Calculated properties

r2SCAN meta-GGA run on TiGd2O5 [#62] finished: formation energy = -3.66 eV/atom
r2SCAN meta-GGA run on Fe5N [#51] finished: formation energy = -0.03 eV/atom
HSE06 hybrid DFT run on schafarzikite-type CoSb2O4 finished: formation energy = -1.36 eV/atom
r2SCAN meta-GGA run on C [Pmma], no spin finished: formation energy = 0.17 eV/atom; vs measured: C (diamond, Fd-3m): formation enthalpy 1.897 kJ/mol (298 K, from graphite)
r2SCAN meta-GGA run on Co4SmB4 [#86] finished: formation energy = -0.42 eV/atom
r2SCAN meta-GGA run on BiAu7Cr [#38] finished: formation energy = -0.01 eV/atom
r2SCAN meta-GGA run on ScYSr3As4 [#218] finished: formation energy = -1.41 eV/atom
r2SCAN+U run on Cs4Mn3AsF15 [#129] finished: formation energy = -2.86 eV/atom
r2SCAN+rVV10 run on Au5SbS4 [P1] finished: formation energy = -0.05 eV/atom
r2SCAN+rVV10 run on TiGa2S5 [#2] finished: formation energy = -1.02 eV/atom
r2SCAN meta-GGA run on Ga3Ni2Mn [#164] finished: formation energy = -0.27 eV/atom
r2SCAN meta-GGA run on CuNi2Mo [#123] finished: formation energy = 0.03 eV/atom
r2SCAN meta-GGA run on SnRhRu2Mn2 [#164] finished: formation energy = -0.27 eV/atom
r2SCAN meta-GGA run on AgNaXeO2 [#2] finished: formation energy = -0.61 eV/atom
r2SCAN+rVV10 run on PtIn2Se5 [C2/c] finished: formation energy = -0.55 eV/atom
r2SCAN+U run on MoNiCa2O6 [#36] finished: formation energy = -2.33 eV/atom
r2SCAN meta-GGA run on CuFe2Ge [#123] finished: formation energy = 0.01 eV/atom
r2SCAN meta-GGA run on ScPt2CuO6 [#8] finished: formation energy = -1.46 eV/atom
r2SCAN+rVV10 run on Na3AgPdPtSe4 [Pmn21] finished: formation energy = -0.75 eV/atom
r2SCAN+U+rVV10 run on FeScSb2O6 [P21/c] finished: formation energy = -2.13 eV/atom
r2SCAN meta-GGA run on beta-MnO2 [#136] finished: formation energy = -2.01 eV/atom; vs measured: formation enthalpy -520.9 kJ/mol, or -1.8 eV/atom (pyrolusite, 298 K)
r2SCAN+rVV10 run on CrTlCsGeBr6 [#87] finished: formation energy = -1.08 eV/atom
r2SCAN meta-GGA run on Ir3Ca [#164] finished: formation energy = -0.35 eV/atom
r2SCAN+rVV10 run on PdGeSb2S6 [#166] finished: formation energy = -0.20 eV/atom